We ran rSCAN on ordered LiZn0.25Cd0.75As (P-43m) (remark: doubtful: it includes the strain energy of another functional's geometry) and found that its enthalpy of mixing ΔH_mix from the F-43m end members LiCdAs and LiZnAs is 5.645 meV/atom.